First-principles data

At the r2SCAN+rVV10 with HSE06 band edges level, Fm-3m Pd(111) on P-3m1 SrMg2As2(0001), fit 2 (remark: this method failed a lab check: a barrier's change between two metals on one substrate) shows a Φ_Bn of 0.943 eV and a Φ_Bp of 0.915 eV. According to r2SCAN+rVV10 with HSE06 band edges, Pm-3m ScPt3(100) on F-43m CdS(100), fit 2 (remark: this method failed a lab check: a barrier's change between two metals on one substrate) has a Φ_Bn of 0.542 eV and a Φ_Bp of 1.57 eV. According to r2SCAN+rVV10 with HSE06 band edges, Pnnm CaCl2(010) contacted by Fm-3m Ag(111) (remark: this method failed a lab check: a barrier's change between two metals on one substrate) has a Φ_Bn of 3.12 eV and a Φ_Bp of 3.93 eV. At the r2SCAN+rVV10 with HSE06 band edges level, Fm-3m Ag(100) on Fm-3m KBr(100) (remark: this method failed a lab check: a barrier's change between two metals on one substrate) shows a Φ_Bn of 2.16 eV and a Φ_Bp of 3.35 eV. As measured, Ag on KBr has a Schottky barrier for electrons of 4.3 eV (single crystal, internal photoemission threshold). According to r2SCAN+rVV10 with HSE06 band edges, I4/mmm Ba2SnO4(001) contacted by P2_1/m HfTe3(001) (remark: this method failed a lab check: a barrier's change between two metals on one substrate) has a Φ_Bn of 3.42 eV and a Φ_Bp of 1.00 eV. According to r2SCAN+rVV10 with HSE06 band edges, P63/mcm Zr5Ge3(10-10) on P4/nmm SnO(001) (remark: this method failed a lab check: a barrier's change between two metals on one substrate) has a Φ_Bn of -0.176 eV and a Φ_Bp of 0.418 eV. At the r2SCAN+rVV10 with HSE06 band edges level, Fm-3m NdS(100) on I4/mmm Sr2TiO4(001), fit 2 (remark: this method failed a lab check: a barrier's change between two metals on one substrate; 4f levels left out) shows a Φ_Bn of 0.0908 eV and a Φ_Bp of 3.44 eV. At the r2SCAN+rVV10 with HSE06 band edges level, I4/mmm MoSi2(001) on R-3m BaTiF6(10-10) (remark: this method failed a lab check: a barrier's change between two metals on one substrate) shows a Φ_Bn of 0.562 eV and a Φ_Bp of 6.08 eV. According to r2SCAN+rVV10 with HSE06 band edges, P-3m1 SrZn2P2(0001) contacted by P6_3/mmc Ho(0001) (remark: this method failed a lab check: a barrier's change between two metals on one substrate; 4f levels left out) has a Φ_Bn of 0.504 eV and a Φ_Bp of 0.942 eV. At the r2SCAN+rVV10 with HSE06 band edges level, Ia-3 Dy2O3(110) contacted by I4/mmm Y2BiO2(101) (remark: this method failed a lab check: a barrier's change between two metals on one substrate; 4f levels left out) shows a Φ_Bn of 1.87 eV and a Φ_Bp of 3.63 eV. According to r2SCAN+rVV10 with HSE06 band edges, Pnnm RuAs2(010) contacted by Pbcn W2C(010) (remark: this method failed a lab check: a barrier's change between two metals on one substrate) has a Φ_Bn of 0.0193 eV and a Φ_Bp of 0.979 eV. According to r2SCAN+rVV10 with HSE06 band edges, Pbam Bi2Al4O9(010) contacted by Pnma ZrGe(110) (remark: this method failed a lab check: a barrier's change between two metals on one substrate) has a Φ_Bn of 1.57 eV and a Φ_Bp of 2.29 eV. At the r2SCAN+rVV10 with HSE06 band edges level, P4_2/mnm SnO2(110) contacted by Fm-3m Au(111), lattice match 4 (remark: this method failed a lab check: a barrier's change between two metals on one substrate) shows a Φ_Bn of -0.0578 eV and a Φ_Bp of 2.91 eV. Experiment gives Au on SnO2 a Schottky barrier for electrons of 0.98 eV (298 K, photoresponse). According to r2SCAN+rVV10 with HSE06 band edges, Cmce LaOS(110) contacted by I4/mmm TiAl3(101) (remark: this method failed a lab check: a barrier's change between two metals on one substrate) has a Φ_Bn of 1.21 eV and a Φ_Bp of 1.30 eV. According to r2SCAN+rVV10 with HSE06 band edges, Imm2 SrSi6N8(100) contacted by Im-3m W(100), lattice match 3 (remark: this method failed a lab check: a barrier's change between two metals on one substrate) has a Φ_Bn of 1.68 eV and a Φ_Bp of 2.76 eV. At the r2SCAN+rVV10 with HSE06 band edges level, Ta2O5(110) with an Ag(111) overlayer shows a Φ_Bn of 1.98 eV. At the r2SCAN+rVV10 with HSE06 band edges level, Pnnm RuSb2(110) contacted by Fm-3m ZrB12(110) (remark: this method failed a lab check: a barrier's change between two metals on one substrate) shows a Φ_Bn of -0.0253 eV and a Φ_Bp of 0.547 eV. At the r2SCAN with HSE06 band edges level, Ta5Si3 on Ge(001) shows a Φ_Bn of 0.579 eV and a Φ_Bp of 0.0741 eV. According to r2SCAN+rVV10 with HSE06 band edges, P6_3/mmc Zr2N2S(0001) contacted by Cmcm CaAg(010) (remark: this method failed a lab check: a barrier's change between two metals on one substrate) has a Φ_Bn of -0.246 eV and a Φ_Bp of 1.68 eV. According to r2SCAN+rVV10 with HSE06 band edges, Fm-3m CaF2(111) contacted by Pmmn Cu3Al(100) (remark: this method failed a lab check: a barrier's change between two metals on one substrate) has a Φ_Bn of 3.29 eV and a Φ_Bp of 6.20 eV. At the r2SCAN with HSE06 band edges level, HfSi2 on Ga2AsSb(001) (remark: this method failed a lab check: a barrier's change between two contacts on one III–V crystal; this method failed a lab check: a barrier's change between two nitrides or other such compounds on Si or Ge) shows a Φ_Bn of 0.0324 eV and a Φ_Bp of 0.379 eV. At the r2SCAN+rVV10 with HSE06 band edges level, Fm-3m CaF2(110) contacted by Pm-3m ScPt3(110) (remark: this method failed a lab check: a barrier's change between two metals on one substrate) shows a Φ_Bn of 2.72 eV and a Φ_Bp of 6.77 eV. According to r2SCAN+rVV10 with HSE06 band edges, P6_322 SrTa4O11(10-12) contacted by P6/mmm ScB2(0001) (remark: this method failed a lab check: a barrier's change between two metals on one substrate) has a Φ_Bn of 0.389 eV and a Φ_Bp of 4.52 eV. According to r2SCAN+rVV10 with HSE06 band edges, R-3m LaCuO2(01-12) contacted by Pm-3m CuAu3(100) (remark: this method failed a lab check: a barrier's change between two metals on one substrate) has a Φ_Bn of 1.71 eV and a Φ_Bp of 2.10 eV. At the r2SCAN+rVV10 with HSE06 band edges level, Pm-3m BaSnO3(110) contacted by I4_1md TaAs(001) (remark: this method failed a lab check: a barrier's change between two metals on one substrate) shows a Φ_Bn of -0.832 eV and a Φ_Bp of 3.42 eV. At the r2SCAN+rVV10 with HSE06 band edges level, I4/mmm Ba4As2O(001) contacted by Im-3m W(100) (remark: this method failed a lab check: a barrier's change between two metals on one substrate) shows a Φ_Bn of -0.0438 eV and a Φ_Bp of 1.18 eV. According to r2SCAN+rVV10 with HSE06 band edges, P6_3mc MgTe(11-20) contacted by Pm-3m NbIr3(100) (remark: this method failed a lab check: a barrier's change between two metals on one substrate) has a Φ_Bn of 0.878 eV and a Φ_Bp of 2.24 eV. At the r2SCAN+rVV10 with HSE06 band edges level, P42/n Nb3Si(100) on Fm-3m BaTe(100) (remark: this method failed a lab check: a barrier's change between two metals on one substrate) shows a Φ_Bn of 0.151 eV and a Φ_Bp of 1.89 eV. According to r2SCAN+rVV10 with HSE06 band edges, F-43m InP(110) contacted by P6_3/mmc Ti(0001) (remark: this method failed a lab check: a barrier's change between two metals on one substrate) has a Φ_Bn of 0.138 eV and a Φ_Bp of 1.24 eV. Measurements on Ti on InP find a Schottky barrier for electrons of 0.48 eV (n-type; same value quoted for several metals, Schottky diodes) and a Schottky barrier for holes of 0.74 eV (p-type). According to r2SCAN+rVV10 with HSE06 band edges, F-43m AlAs(110) contacted by P4/mmm PdHg(110) (remark: this method failed a lab check: a barrier's change between two metals on one substrate) has a Φ_Bn of 1.01 eV and a Φ_Bp of 0.970 eV. At the r2SCAN+rVV10 with HSE06 band edges level, NaCl(001) with a Tl(0001) overlayer shows a Φ_Bn of 2.27 eV. According to r2SCAN+rVV10 with HSE06 band edges, F-43m InAs(100) contacted by Fm-3m Ir(100) (remark: this method failed a lab check: a barrier's change between two metals on one substrate) has a Φ_Bn of 0.103 eV and a Φ_Bp of 0.188 eV.